Calculated properties

With PBE+D3(BJ), we obtain for a 2D sheet of FeS [P4/nmm] (number of layers: 1) a heat of formation of -0.50 eV atom⁻¹.
Calculations on Ti2GeSi3 [C2] with SevenNet-0 (machine-learned potential) yield a heat of formation of -0.55 eV atom⁻¹.
Calculations on ordered InSe0.5S0.5 [C2/m] with LDA (remark: doubtful: it includes the strain energy of another functional's geometry) yield a heat of formation of -0.53 eV atom⁻¹.
Calculations on Ca2PtZn [Amm2] with PET-OMat-S (machine-learned potential) yield a heat of formation of -0.66 eV atom⁻¹.
Calculations on CoCuAl2 [Cmme] with MACE-MPA-0 (machine-learned potential) yield a heat of formation of -0.39 eV atom⁻¹.
With GGA-PBEsol, we obtain for a sheet of 1T-PtSe2 [P-3m1] (1 layer) (remark: doubtful: it includes the strain energy of another functional's geometry) a heat of formation of -0.35 eV atom⁻¹.
Calculations on ordered Al2As0.75P0.25Bi [R3m] with PET-MAD-S 1.6 (machine-learned potential) yield a heat of formation of -0.23 eV atom⁻¹.
With PBE+D3(BJ), we obtain for ordered In0.5Ga0.5Se0.5Te0.5 [P3m1] a heat of formation of -0.36 eV atom⁻¹.
With PET-OMat-S (machine-learned potential), we obtain for WNbS2Se2 [Cm] (remark: doubtful: it includes the strain energy of another functional's geometry) a heat of formation of -0.79 eV atom⁻¹.
Calculations on ordered Sn0.5Ge0.25Si0.25O2 [Imm2] with r2SCAN+D3(BJ) (remark: doubtful: it includes the strain energy of another functional's geometry) yield a heat of formation of -2.10 eV atom⁻¹.
With PBE+D3(BJ), we obtain for MgGeO3 [C2/m] (remark: doubtful: it includes the strain energy of another functional's geometry) a heat of formation of -2.20 eV atom⁻¹. As measured, MgGeO3 (phase not stated) has a formation enthalpy of -1208.3 kJ/mol (298 K).
With PBE+D3(BJ), we obtain for Ga5As3Sb2 [Cm] (remark: doubtful: it includes the strain energy of another functional's geometry) a heat of formation of -0.22 eV atom⁻¹.